First-principles data

According to DFT (PBEsol), Ge2ZrSiO6 (Pmm2) has a formation energy of -2.14 eV atom⁻¹.

At the optB88-vdW level, Mo2W2SeTe7 (Pm) shows a formation energy of -0.15 eV atom⁻¹.

According to DFT (PBEsol), V2GeSn (P3m1) has a formation energy of 0.31 eV atom⁻¹.

According to DFT (PBEsol), a 2D sheet of W3S5Se has a formation energy of -0.86 eV atom⁻¹.

According to DFT (PBE), NbPbO3 (Pm-3m) (remark: doubtful: it includes the strain energy of another functional's geometry) has a formation energy of -1.98 eV atom⁻¹.

At the DFT (PBE) level, Pt2Ru (Immm) shows a formation energy of 0.03 eV atom⁻¹.

At the DFT (PBE) level, RuCrCl6 (R3) (remark: doubtful: it includes the strain energy of another functional's geometry) shows a formation energy of -0.91 eV atom⁻¹.

According to PET-OMat-S (machine-learned potential), ScBN2 (P-3m1) has a formation energy of -0.28 eV atom⁻¹.

At the DFT (PBEsol) level, MgSiO3 (Cm) shows a formation energy of -2.59 eV atom⁻¹. When MgSiO3 (enstatite, Pbca) is measured, the formation enthalpy is -1545.6 kJ/mol, or -3.2038 eV/atom (298.15 K).

According to DFT (PBE), PtRh5B6 (R32) (remark: doubtful: it includes the strain energy of another functional's geometry) has a formation energy of -0.30 eV atom⁻¹.

According to DFT-LDA, NbMo3S7Se (P3m1) (remark: doubtful: it includes the strain energy of another functional's geometry) has a formation energy of -1.08 eV atom⁻¹.

At the r2SCAN meta-GGA level, ScGe2SbTe5 (P3m1) (remark: doubtful: it includes the strain energy of another functional's geometry) shows a formation energy of -0.43 eV atom⁻¹.